Computed values

Within r²SCAN+rVV10, the reaction GeH3* + H* → GeH2* + H2(g) (elimination from an adsorbed fragment; the group's H leaves with the other site's H) at two bonded surface atoms (Ge-GeH3 and Ge-H) on otherwise hydrogen-covered germanium (110) surface (1.36 nm² slab cell) (remark: other bonds change too) is found to have a zero-point energy correction to the reaction energy to the separated products of -0.14 eV.